| formula | space group | functional | Bader partial charge averaged over K sites [e] | Bader partial charge averaged over Ga sites [e] | Bader partial charge averaged over U sites [e] | Bader partial charge averaged over Br sites [e] |
|---|---|---|---|---|---|---|
| trigonal potassium gallium uranium bromide (KGaUBr6) | P-31c, trigonal | r²SCAN+U | 0.87 | 0.70 | 2.26 | -0.64 |